Simulation summary

Compound; Symmetry; System; Theory; Remark; Isotropic hyperfine coupling constant of ¹⁷⁷Hf [MHz]; Dipolar ¹⁷⁷Hf hyperfine coupling constant T (A∥ = a_iso + 2T) [MHz]
monoclinic HfO2; -; complex formed by a Si-for-Hf substitution and a F-for-O substitution, charge 0, spin 1/2, on the O site with 3 Hf at a mean 2.08 Å, about C1 symmetry, nucleus: Hf with 7 O at 2.03 to 2.24 Å, 3.48 Å from the atom with the most spin; DFT-HSE06; the isotropic part lacks core polarization; 9.13; 0.78
Hf1 O4 Zr1; #7; complex formed by a Sc-for-Hf substitution and a La-for-Zr substitution, polar orthorhombic phase, Hf and Zr in alternate (001) planes, charge -1, spin 1/2, about C1 symmetry, nucleus: Hf with 7 O at 2.03 to 2.26 Å, 3.98 Å from the atom with the most spin; DD-PBE0 on HSE06 geometries; "this charge is never the stable one; the isotropic part lacks core polarization"; 14.3; 4.29
HfSiO4; I41/amd; B on Si's site next to N on O's site, charge +3, spin 1/2, about C1 symmetry, nucleus: Hf with 8 O at 2.00 to 2.43 Å, 3.32 Å from the atom with the most spin; DFT-HSE06; the isotropic part lacks core polarization; 19.8; 2.71